Simulation summary

W_Al at the Σ5 (310)[001] STGB of CsCl-type RhAl, one segregated atom for every 0.84 nm² of boundary by DFT (r2SCAN) (remark: not checked against measurements) -> impurity segregation energy at the most favourable site with respect to a substitutional lattice site in bulk RhAl (negative = exothermic) -1.47 eV